First-principles data

According to GGA-PBEsol, Cu interstitial solute at the (10-12) TB in WC-type TaN (1 solute atom per 0.69 nm²) (remark: not checked against measurements) has a most negative segregation energy from an interstitial site in bulk TaN (negative if segregation is favoured) of -5.19 eV.